Calculated properties

According to r2SCAN+rVV10, the reaction C2H5O* + H2O → EtOH + OH* at a full inhibitor layer of ethanol (bound by EtOH + OH* → C2H5O* + H2O; 4.5 per nm²) on hydroxylated monoclinic ZrO2(-111) facet bearing 4.5 bridging OH groups per square nanometer (1.33 nm² surface unit cell) (remark: other bonds change too) has a length of the new O-Zr bond in the product of 2.18 Å.